Computed values

(0001) face of β-Si3N4 carrying 6.0 Si–H and 6.0 NH per nm², etch step (*N)2(*NH)SiH + HF(g) + NH3(g) → (*N)(*NH)SiHF + *NH + NH3(g) (HF breaking the Si-N back bond (to *N), with NH3 as the proton's relay), 1.50 nm² surface cell; HSE06-D3(BJ)//r2SCAN+rVV10 with a CCSD(T) cluster correction (remark: not checked against measurements); pre-reaction coadsorption energy of the two molecules (negative values indicate binding) -0.96 eV; reaction energy ΔE_r (free reactants → free products) 0.07 eV; reaction energy from separated reactants to adsorbed products -0.23 eV